DFT results

Compound, Symmetry, System, Method, Remark, Result
C14H11GdN2O11, P-1, -, r2SCAN+rVV10, -, gap slope with pressure -63.2 meV/GPa; calculated gap slope with log volume 1.55 eV; calculated least direct gap slope with log volume 1.47 eV; log moment slope with log volume 0.00; hydrostatic bulk modulus 24.5 GPa
Sn5Rh3Ba2, "Ibam, No. 72", -, r2SCAN, -, mean Bader basin volume (Ba) 25.5 Å³; mean Bader basin volume (Rh) 23.6 Å³; mean Bader basin volume (Sn) 24.5 Å³
MnV2B2, "Immm, No. 71", -, r2SCAN, -, wavelength (dip in reflectance) 530 nm; reflectance (dip in reflectance) 49 %
Ag2Ga5, C2/m, -, r2SCAN, -, states at the Fermi level 0.33 per eV per atom
BaGeF6, R-3m, -, r2SCAN, -, mean Bader charge (Ba) 1.81 e; mean Bader charge (Ge) 2.79 e; mean Bader charge (F) -0.77 e
C11H7ClO3, "P-1, No. 2", -, r2SCAN+rVV10, -, mean Bader charge (C) 0.28 e; mean Bader charge (H) 0.10 e; mean Bader charge (O) -1.19 e; mean Bader charge (Cl) -0.23 e
ThAcTe6, "Amm2, No. 38", -, r2SCAN+rVV10, -, interband ε2 (3 eV) 6.2; interband ε2 (5 eV) 11
AlGaCu2Te4, "I-42m, No. 121", -, r2SCAN+rVV10, -, field gradient Vzz (Cu) -0.93 ×10²¹ V/m²; field gradient's asymmetry (Cu) 0.00; quadrupole coupling size (Cu) 4.92 MHz; highest NQR line (Cu) 2.46 MHz; field gradient Vzz (Ga) 0.33 ×10²¹ V/m²; field gradient's asymmetry (Ga) 0.00
Ir6FeCr5, "Immm, No. 71", -, r2SCAN, -, volume 13.5 Å³/atom
CaSb2Te4, "R-3m, No. 166", -, r2SCAN+rVV10, -, volume 32.9 Å³/atom
EuMnC2O6, "R-3, No. 148", -, r2SCAN+U, -, mean Bader charge (Eu) 1.70 e; mean Bader charge (Mn) 1.62 e; mean Bader charge (C) 2.35 e; mean Bader charge (O) -1.34 e
Sn3Pd2RhLa3, "P-62m, No. 189", -, r2SCAN, -, colour CIELAB (L*) 75; colour CIELAB (a*) 1; colour CIELAB (b*) 1; colour CIELAB (C*) 2
YCu3Ni4O12, Im-3, -, r2SCAN+U, -, interband ε2 (0.5 eV) 29; interband ε2 (0.75 eV) 14; interband ε2 (1 eV) 14; interband ε2 (1.25 eV) 11; interband ε2 (1.5 eV) 9.1; interband ε2 (2 eV) 7.3
RhLaSe, "P3m1, No. 156", -, r2SCAN, "metallic, and in good metals electrons carry most of the heat", bulk over shear modulus 3.41; longitudinal sound speed 4.28 km/s; transverse sound speed 1.96 km/s; mean sound speed 2.21 km/s; Debye temperature 237 K; minimum lattice thermal conductivity 0.59 W/(m K)
InSrCs2Sb2, "Ibam, No. 72", -, r2SCAN+rVV10, -, interband ε2 (0.5 eV) 0.24; interband ε2 (0.75 eV) 0.44; interband ε2 (1 eV) 4.1; interband ε2 (1.25 eV) 7.1; interband ε2 (1.5 eV) 4.5; interband ε2 (2 eV) 8.1
C4H3BrO4, "P-1, No. 2", -, r2SCAN with spin–orbit coupling, -, valence spin splitting 0.00 meV; valence spin splitting coefficient α 0.00 eV Å; conduction spin splitting 0.00 meV; conduction spin splitting coefficient α 0.00 eV Å
V4AcGd3O16, "C222, No. 21", -, r2SCAN, -, mean Bader charge (Gd) 2.26 e; mean Bader charge (Ac) 2.37 e; mean Bader charge (V) 2.26 e; mean Bader charge (O) -1.14 e
Sc2CuCsS4, "Cmcm, No. 63", -, r2SCAN, -, distance to the next valence band 0.00 eV
Mn2O3F, "Imma, No. 74", -, r2SCAN+U, -, energy above hull 35 meV/atom; density 4.90 g/cm³
RhFe3Sb8, "P2/m, No. 10", -, r2SCAN, -, "electrons per atom (filled shells, Sb 5p) 3.3; band centre from the Fermi level (filled shells, Sb 5p) -3.18 eV"
Ga3PdRh4, "P4/mmm, No. 123", -, r2SCAN, -, permittivity at 633 nm (ε1) -1.4; permittivity at 633 nm (ε2) 23
NiScGe, "Pnma, No. 62", -, r2SCAN, -, absorption of a small sphere in water (400 to 700 nm) 15 μm²/μm³; absorption of a small sphere in water (700 to 1350 nm) 6.9 μm²/μm³
C17H11N3O3, P21, -, r2SCAN+rVV10, -, electron density of states mass 9.4 m_e; effective density of conduction states at 300 K 7.3e+20 per cm³; distance to the next conduction band 0.00 eV; hole mass 31 m_e; hole density of states mass 13 m_e; effective density of valence states at 300 K 1.2e+21 per cm³
CuMnOsO6, P-31c, -, r2SCAN+U, -, net moment 0.44 μB/atom
Ni3CaSr, "P3m1, No. 156", -, r2SCAN+rVV10, -, mean Bader basin volume (Sr) 29.3 Å³; mean Bader basin volume (Ca) 32.0 Å³; mean Bader basin volume (Ni) 18.4 Å³
C16H12FNO2S, "P-1, No. 2", -, HSE06, -, calculated least direct gap 4.19 eV; calculated band gap with spin-orbit coupling 4.17 eV
Pd6TiSb, "P4/mmm, No. 123", 121Sb Mössbauer spectrum, r2SCAN, -, isomer shift against InSb (Sb) 1.10 mm/s; quadrupole coupling (Sb) -1.00 mm/s; field gradient Vzz (Sb) 2.28 ×10²¹ V/m²; field gradient's asymmetry (Sb) 0.00
AcYK2Se4, "P2/m, No. 10", -, r2SCAN+rVV10, -, "electrons per atom (filled shells, Se 4p) 4.9; band centre from the valence band top (filled shells, Se 4p) -1.23 eV"
Pb2Cs3Br9, "P-3m1, No. 164", -, r2SCAN+rVV10, -, "band centre from the Fermi level (filled shells, Br 4p) -2.09 eV"
Cr2SrF6, "C2/m, No. 12", -, r2SCAN+U, -, elastic constant (C11) 75.4 GPa; elastic constant (C12) 42.4 GPa; elastic constant (C13) 47.5 GPa; elastic constant (C22) 110 GPa; elastic constant (C23) 46.7 GPa; elastic constant (C33) 57.9 GPa
Au8AgCu2, "Cmmm, No. 65", -, r2SCAN, -, interband ε2 (0.5 eV) 133; interband ε2 (0.75 eV) 57; interband ε2 (1 eV) 28; interband ε2 (1.25 eV) 15; interband ε2 (1.5 eV) 10; interband ε2 (2 eV) 6.9
Hg2Cs3F9, "P-3m1, No. 164", -, r2SCAN, -, bulk over shear modulus 2.28; longitudinal sound speed 2.55 km/s; transverse sound speed 1.34 km/s; mean sound speed 1.50 km/s; Debye temperature 164 K; minimum lattice thermal conductivity 0.39 W/(m K)